DFT results

According to r2SCAN+rVV10, a Si atom (in C2H8NOSi; bonded to H, O and N, and to O of the surface) of the adsorbed product of the step O-SiH(NMe2)2* + H2O → O-SiH(NMe2)(OH)* + HNMe2 (earlier: SiH(NMe2)3 binds at O-H and loses NMe2 as HNMe2) on α-cristobalite SiO$_2$(101) surface with 4.9 single silanol groups per nm² (coverage 0.61 per nm²) (remark: the product may have lower forms) has a Si–H bond length of 1.48 Å, a Si–O bond length of 1.65 Å, a Si–N bond length of 1.70 Å, a distance from adsorbate Si to the bonded surface O atom of 1.62 Å and a vertical distance above the highest heavy atom of the adsorbate-free surface of 1.4 Å.
According to LAK on r2SCAN geometries, a Zn atom (neighbours O at 1.96, 1.98, 1.98 and 2.04 Å; H at 1.71 Å; nearest metal Zn at 2.71 Å; 1.71 Å from the defect) at interstitial H (charge 0; as H on metal; nearest metals Zn at 1.7 Å, In at 2.1 Å, Zn at 2.4 Å, Zn at 2.9 Å and In at 3.0 Å) in non-crystalline In-Zn oxide of metal composition In:Zn = 1:1 (remark: a learned potential made the glass; the structure isn't a minimum in HSE06; this form is never the stable one in HSE06) has a s-like net spin within the atom's PAW radius of -0.013 electrons, an atomic p spin population (PAW sphere) of -0.008 electrons and a l = 2 spin population in the atom's PAW augmentation sphere of 0.093 electrons.
At the r2SCAN+rVV10 with PBEsol's Born charges and ε∞ level, LaAlO$_3$ (perovskite) ((111) film at +2% biaxial strain, space group R-3c, pseudocubic axes a ≤ b ≤ c, single domain at 0 K and fixed strain) (remark: not checked against measurements) shows a directionally averaged static relative permittivity ε$_r$ of 28.1, a total (electronic + ionic) out-of-plane dielectric constant of 27.9, a static ε$_r$ (E ∥ a) of 28.0, a b-axis static dielectric constant of 28.0 and an ε$_c$(0) of 28.1.
At the r2SCAN with spin–orbit coupling + Boltzmann transport level, tetragonal YIr$_2$Si$_2$ (space group I4/mmm) (remark: the same calculation in r2SCAN missed its lab check) shows a phonon-limited electron mean free path at 295 K along the a axis, calculated as ρλ divided by the phonon-limited resistivity of 8.15 nm, an electron mean free path in the c direction at 295 K, as the ρλ product over the electron-phonon resistivity of 10.4 nm, an a-axis electron mean free path at 295 K (current-weighted average) of 9.84 nm and a current-weighted average electronic mean free path in the c direction at 295 K of 11.2 nm.
According to DD-r2SCAN, Zn$_{La}$ in hexagonal lanthanum oxide (space group P-3m1) (net spin 1 μB at charge 0 and 0 μB at charge -1) (remark: the same atoms are lower as another defect; the host also self-traps holes; such barriers missed their lab check, and real ones can be far lower) has a hole capture barrier from Marcus theory (initial charge state -1) of 0.01 eV.
According to optB88-vdW//r2SCAN+rVV10, Si3H8 adsorbed on amorphous Si$_3$N$_4$, surface groups: 4.3 NH$_2$/nm² + 4.3 NH/nm² (1.16 nm² cell) (remark: not checked against measurements; one patch of a glass that a learned potential made; the slab has a lower form) has an adsorption energy for molecular (undissociated) adsorption, negative if favourable of -0.70 eV.
According to ωB97X-D3(BJ), the transition state of the gas-phase ligand exchange Pt(MeCp)(CH3)3 + Al(CH3)3 → Pt(CH3)4 + Al(MeCp)(CH3)2 (singlet path, step 1 of 2) has a r(Al–C) for the bond made in the reaction of 2.49 Å and an Al-C Mayer bond order (bond formed by the reaction) of 0.28.
At the DFT-PBEsol level, the Σ73 (830)[001] symmetric tilt grain boundary in fcc Rh (remark: not checked against measurements) shows a work of separation into two free surfaces of 4.30 J/m2.
At the rev-vdW-DF2 level, a parallel bilayer of MoS2 in AbA AbA stacking (under a vertical pressure of 2 GPa, sites lettered from the bottom, anions in capitals) (remark: not checked against measurements; sensitive to the choice of valence shells) shows a total energy (enthalpy under pressure) referenced to AbA BcB stacking of 135.85 meV per unit cell and a distance from the top atomic plane of the lower layer to the bottom atomic plane of the upper layer of 3.411 Å.
According to r2SCAN ΔSCF, an N atom (bonded to 6 Ti at 2.09 to 2.15 Å; 4.2 Å into the electrode from the electrode's outer plane) in a stack of TiN(001)/m-ZrO$_2$(010)/TiN(001) stack (remark: atoms' shifts narrowly missed their lab check; one small model of the interface; the stack has a lower, rebuilt form; the stack's own moments are left out) has a N 1s XPS peak position in binding energy (E$_F$ = 0, calibrated to one measured peak) of 397.01 eV and a shift in N 1s binding energy from its average over the electrode's interior nitrogen atoms of -0.02 eV.
At the optB88-vdW//rev-vdW-DF2 level, F adatom on Si-terminated tetragonal WSi$_2$(112) (remark: the same calculation in rev-vdW-DF2 missed its lab check on binding energies) shows a harmonic-oscillator adsorption free energy at 10 Pa, 200 °C of -4.61 eV, a harmonic-oscillator adsorption free energy at 10 Pa, 300 °C of -4.41 eV and a harmonic-oscillator adsorption free energy at 10 Pa, 400 °C of -4.20 eV.
According to r2SCAN on PBEsol geometries, Cl randomly substituted for Ru in cubic RuAl (ruthenium aluminide) (space group Pm-3m) (2.8 per 100 lattice sites, or 6% of the Ru sites) has a density of states at the Fermi level of 0.68 states/(eV atom).